Calculated properties

SevenNet-0 (machine-learned potential) gives the (101) surface of BaCo6As4 (I4/mmm, No. 139) (7.4 Å thick layer) a surface energy of 1.14 J/m². r2SCAN+SOC gives the (110) surface of Ba2CaTeO6 (Fm-3m, No. 225) (11.8 Å thick layer) (remark: doubtful: it includes the strain energy of another functional's geometry) a surface energy of 1.24 J/m². DFT-PBEsol predicts that the (001) surface of Pd2Au (C2/c, No. 15) (4.6 Å thick layer) has a surface energy of 1.38 J/m². DFT-r2SCAN predicts that the (110) surface of Ca2Hf3O8 (C2/m, No. 12) (10.9 Å thick layer) has a surface energy of 1.26 J/m². SevenNet-0 (machine-learned potential) predicts that the (100) surface of In2AlN2As (Imm2, No. 44) (3.7 Å thick layer) has a surface energy of 0.47 J/m². DFT-HSE06 gives the (100) surface of CaAg2GeS4 (I222, No. 23) (6.8 Å thick layer) a surface energy of 0.22 J/m². DFT-PBEsol gives the (10-10) surface of TaNbW4 (P-3m1, No. 164) (11.7 Å thick layer) a surface energy of 3.67 J/m². SevenNet-0 (machine-learned potential) predicts that the (110) surface of Sc4RuPd3 (P4/mmm, No. 123) (9.1 Å thick layer) has a surface energy of 1.07 J/m². DFT-r2SCAN gives the (10-11) surface of MgZn2N2 (P-3m1, No. 164) (7.7 Å thick layer) a surface energy of 1.15 J/m². DFT-r2SCAN gives the (101) surface of Co5BSi2 (I4/mcm) (7.7 Å film) a surface energy of 2.09 J/m². rMS-RPBEl predicts that the (11-20) surface of Mg4IrPtSi2 (P-6m2, No. 187) (4.2 Å thick layer) (remark: doubtful: it includes the strain energy of another functional's geometry) has a surface energy of 1.23 J/m². DFT-r2SCAN predicts that the (110) surface of Ti4MoIr5 (P4/mmm, No. 123) (4.0 Å thick layer) has a surface energy of 2.40 J/m². DFT-r2SCAN gives the (11-20) surface of CdZn2STe2 (P3m1, No. 156) (8.5 Å thick layer) a surface energy of 0.34 J/m². EAM (force field) gives the (11-20) surface of Ti2TaMo3 (P3m1, No. 156) (6.8 Å thick layer) a surface energy of 1.90 J/m². r2SCAN+D3(BJ)-ATM gives the (100) surface of RaBe2P2 (I4/mmm, No. 139) (5.6 Å thick layer) a surface energy of 1.08 J/m². GAM predicts that the (11-20) surface of BeHfSi (P6_3/mmc, No. 194) (5.5 Å thick layer) has a surface energy of 2.98 J/m².